[r²SCAN+rVV10] initially bare amorphous Al2O3, after replacing 2.7 O per nm² by S, 1.11 nm² cell (remark: a rebuilt layer, which a real surface needn't reach; one patch of a glass that a learned potential made): ΔV_vac relative to the unmodified surface, referenced to the bulk-like potential in the slab interior = 0.58 eV
[r²SCAN with semicore states] In-Ga-O in the amorphous phase (In:Ga at. ratio 1:5), O atom (bonded to 1 In and 3 Ga at 1.83 to 2.62 Å), defect-free quenched configuration #5 (remark: such values missed their lab check; a learned potential made the glass): ¹⁷O NMR quadrupolar coupling parameter C_Q = 4.06 MHz
[PBE0-D3(BJ)//ωB97X-D3(BJ)] gaseous W(CO)4(NMe3), name: tetracarbonyl(trimethylamine)tungsten (remark: not checked against measurements): ionisation energy (vertical) = 7.35 eV, adiabatic ionisation energy to the rearranged cation = 7.11 eV, vertical first electron affinity = 0.90 eV, adiabatic electron affinity (AEA) = 1.29 eV, VDE (anion) = 1.67 eV
[r²SCAN] Ru (space group P63/mmc), Al-Cl pair (Al on Ru's site and Cl off-centre on a vacant Ru site), 96-site supercell, 3.57 Å apart, on lattice sites 3.79 Å apart, sharing 2 host neighbours, Cl beside 3 Ru (remark: this method missed its lab check on indium's pairs in Cu and Ag; may include binding to the vacancy beside Cl; the interaction reaches far, so further shells and periodic images may matter): binding energy (positive for attraction) = -0.058 eV
[PBEsol] W replacing Si at the (114)[1-10] STGB in C11b MoSi2, solute concentration at the boundary of 1 atom/0.81 nm² (remark: not checked against measurements; the fracture surfaces are metastable): change in ideal work of separation per segregant atom, Rice-Wang thermodynamic model, segregant at its most favourable site on either fracture surface (negative if embrittling) = 0.59 eV
[ωB97M(2) with measured sublimation enthalpies] reaction Rh(acac)(CO)2(g) + 2 O3(g) → Rh(s) + 3 CO2(g) + 4 CO(g) + 7/2 H2(g), acac: acetylacetonate (remark: the same calculation in ωB97M-V missed its lab check): enthalpy change of the reaction at 298 K = -13.37 eV
[r²SCAN+rVV10] B1-MgO/B1-ZnO (110) superlattice, 2/2 cation-layer stacking, stress-free (remark: not checked against measurements): total energy referenced to 0.5 NaCl-type MgO plus 0.5 wurtzite-type ZnO = 72.1 meV per formula unit
[r²SCAN with semicore states] a-InGaZnO (In:Ga:Zn = 1:2:1), O atom (bonded to 1 In, 2 Ga and 1 Zn at 1.87 to 2.25 Å), defect-free quenched configuration #6 (remark: such values missed their lab check; a learned potential made the glass): ¹⁷O NMR quadrupolar coupling parameter C_Q = 1.64 MHz
[HSE06] w-aluminium nitride, hafnium atom occupying an aluminum lattice site neighboring a lithium atom occupying an aluminum lattice site, charge +1, spin 1, about Cs symmetry, nucleus: N with 4 Al at 1.87 to 1.90 Å, 2.91 Å from the atom with the most spin, mean of 2 alike: l = 1 component of the spin population in the atom's PAW sphere = 0.035 electrons
[PBEsol on rescaled r²SCAN geometries] added argon atom in amorphous TiSi, in one cell, at the highest saddle of the easiest endless path, with nearby atoms Ti 2.34, Ti 2.40, Ti 2.45, Si 2.68 Å away, without zero-point energy (remark: not checked against measurements; a site's energy may be too low, if the glass itself settled; a most stable site has a host atom moved to another place, and a lower one may have been missed; the chain of hops may not join up in DFT; for H in metallic glasses such barriers are mostly above the measured ones; a learned potential made the glass): activation energy for diffusion = 2.63 eV
[LC-ωPBE-D3(BJ)/SMD//B3LYP-D4] the aqueous oxidation of the Si-Ge bond of SiH(OH)2-GeH3 (a cluster model of SiGe) by H2O2 with HCl, 3 further explicit waters, etchant at 1 mol/L, its parts already together, multistep oxidation (remark: this method missed its lab check): Gibbs energy change ΔG for forming the prereaction complex from the separated reactants at 25 °C = 19.3 kJ mol⁻¹, Gibbs energy of activation for TS1 measured from the separated reactants (Si-O formation and H transfer, 25 °C) = 49.5 kJ mol⁻¹, relative free energy ΔG of the adduct IM1 at 25 °C (separated reactants taken as zero) = 47.8 kJ mol⁻¹, ΔG of TS2 vs. separated reactants (H transfer, 25 °C) = 49.5 kJ mol⁻¹, relative Gibbs energy of the adduct INT2 (25 °C, separated reactants as zero) = 50.7 kJ mol⁻¹, ΔG of TS3 relative to separated reactants (Ge–O formation, Si–Ge and O–O scission, H transfer, 25 °C) = 102.7 kJ mol⁻¹
[harmonic transition-state theory on optB88-vdW//rev-vdW-DF2] reaction Ir(MeCp)(chd)* → Ir(cyclo[CH2CHCHCHCHCH])(MeCp)* + H* on Ir(211) precovered with 5.5 H per nm², 1.82 nm² cell, chd: 1,3-cyclohexadiene (remark: the same calculation in rev-vdW-DF2 missed its lab check on clean surfaces' barriers; may be too fast, as any rise to the separated fragments isn't counted): log₁₀ of the reaction probability per gas-surface collision at 300 °C, without blocking by the layer = 0.0
[RPBE//rev-vdW-DF2] reaction CoO(tmeda)* → CoO* + tmeda* on Co(0001), tmeda: tetramethylethylenediamine (remark: this method puts whole depositions too far uphill): energy change of the surface reaction, each species adsorbed on its own = 1.56 eV
[RPBE//rev-vdW-DF2] SiH3Cl adsorbed on Ni-terminated δ-Ni2Si(100) (axes b < a < c) precovered with 22.9 Ni per nm², 1.05 nm² surface supercell (remark: the same calculation in rev-vdW-DF2 missed its lab check on clean surfaces; an adsorbed state may be short-lived; it may split as it lands): ΔE_ads (negative for stable adsorption) = -1.04 eV, change in E_ads with respect to the pristine surface (positive = less strongly bound) = 0.02 eV
[DD-PBE0] substitutional Cl at the O site in amorphous InGaZnO4, O site, original bond lengths 1.91 Å (Zn) and 2.16, 2.16, 2.29 Å (In), Fermi energy at the CBM, relative to ½Cl2 and ½O2 (remark: a learned potential made the glass; not checked against measurements; one site in one model): E^f (q = +1) = 2.78 eV
[RPBE//rev-vdW-DF2] reaction cyclo[CH2CHCHCHCHCH]* → C6H6* + H* on Si/Ti-terminated Ti5Si3(0001) (remark: the program warned about an electronic state): activation energy from the adsorbed reactant = 0.62 eV
[DD-PBE0 on HSE06 geometries] diamond-cubic germanium (space group Fd-3m), substitutional silicon atom neighboring hydrogen in an interstitial position, experimental lattice constants, 0 charge state, S = 1/2, approximate C_3v symmetry (remark: this charge is never the stable one; probably depends on the cell's size): total spin-up minus spin-down population of the Ge atoms = 0.87 electrons, total spin-up minus spin-down population of the H atoms = 0.05 electrons, total spin-up minus spin-down population of the Si atoms = 0.08 electrons
[transition-state theory on r²SCAN+rVV10] amorphous HfO2, reaction Hf-O + H2S → Hf-SH + H-O of one molecule with one Hf-O bond, at one 2.01 Å bond picked as typical, with the attacked Hf bonded to 5 O, and the leaving O to 3 Hf at angles of 104° and 137° to the bond (remark: not checked against measurements; a learned potential made the glass; other bonds change too; the search is unsure in glasses with a metal; the attacked bond doesn't fully break; no tunnelling or back reaction): intrinsic rate constant at 400 °C with the molecule in place at the bond (log10 of the value in s⁻¹) = 12.3, log10 per-bond rate (s⁻¹, equilibrated with 1 bar of gas, 400 °C) = -32.9, intrinsic rate constant at 900 °C with the molecule in place at the bond (log10 of the value in s⁻¹) = 12.6, log10 per-bond rate (s⁻¹, equilibrated with 1 bar of gas, 900 °C) = -17.2
[RPBE//rev-vdW-DF2] reaction Ni(EtCp)2* → Ni(EtCp)* + (EtCp)* on Ni/Si-terminated NiSi(111) precovered with 2.6 H per nm², 1.54 nm² surface supercell (remark: DFT didn't follow the whole path): activation energy from the adsorbed reactant = 1.67 eV
[RPBE] a single Al adatom at an A step (with a square microfacet), with In in every second site of its edge, of Al(111) (remark: the same calculation in r2SCAN+rVV10 missed its lab check on metal adatoms; the adatom is metastable, as it's lower once it enters or rearranges the surface; the added element's arrangement is assumed): ΔE_ads at the bottom of the step, from the free atom (negative for exothermic adsorption) = -2.865 eV
[optB88-vdW//rev-vdW-DF2] reaction Co(tmeda)Cl2* → CoCl2* + tmeda* on Co/Si-terminated CoSi2(110), tmeda: tetramethylethylenediamine (remark: this method puts whole depositions too far uphill): energy change of the surface reaction, each species adsorbed on its own = -0.41 eV
[rev-vdW-DF2] the reaction SiH2I2* → SiHI2* + H* on Si-terminated tetragonal WSi2(112) precovered with 9.6 CO per nm², 1.24 nm² cell (remark: this method missed its lab check on clean surfaces' barriers; the layer has a lower arrangement that the search missed; the surface itself rearranges; counts from the reactant's rearranged layer; the search may have missed a lower arrangement of the layer; may include a further rebuilding of the surface; the layer is metastable; only an estimate, as no saddle converged; it binds differently on the clean surface; the top lies below the separated reactants or products): change in apparent activation energy relative to the clean surface, both measured from the gas phase = 1.25 eV
[PBEsol on rescaled r²SCAN geometries] cubic HfN (hafnium(III) nitride) (space group Fm-3m), free-standing (100) nanofilm (thickness 2.93 nm), 13-atomic-layer-thick film (remark: this method missed its lab check on elements' work functions): workfunction ϕ = 2.36 eV
[LAK on r²SCAN geometries] In-Zn-O in the amorphous phase (In:Zn at. ratio 1:3), O atom (bonded to 1 In and 3 Zn at 1.96 to 2.30 Å), defect-free quenched configuration #5 (remark: such values missed their lab check; a learned potential made the glass): ¹⁷O NMR quadrupolar coupling parameter C_Q = 2.32 MHz